Calculated properties

Task: estimate the PBE result for TaSbNbAsO10 [Amm2] (remark: doubtful: the cell and its end members may not have kept one structure).
Answer: ΔH<sub>mix</sub> relative to Ta<sub>2</sub>NbAsO<sub>10</sub> (Amm2) and Sb<sub>2</sub>NbAsO<sub>10</sub> (Amm2) -2.051 meV/atom